Computed values

Task: estimate the DFT (PBEsol) result for the (0001) surface plane of HfZr3 in P63/mmc (film thickness 7.6 Å).
Answer: mean distance to the nearest neighbour 3.055 Å, distance between the film's outermost nuclei 4.912 Å and shortest distance between two atoms 3.046 Å

Q: What does PBE+D3(BJ) give for a 2D form of InGaSe2 in C2/m (thickness of 4 layers)?
A: The mean distance to the nearest neighbour is 2.581 Å, the height between the outermost atoms is 17.22 Å and the mean spacing of the layers is 4.621 Å.

Q: What does DFT (PBEsol) give for the (010) surface plane of Ga3PAs2 in Imm2 (film thickness 5.9 Å)?
A: The computed band gap is 0.3 eV.

Task: estimate the rVV10 result for Ge3Si3N8 in P-6.
Answer: computed widest gap near the Fermi level 2.966 eV and computed gap between filled and empty levels 2.966 eV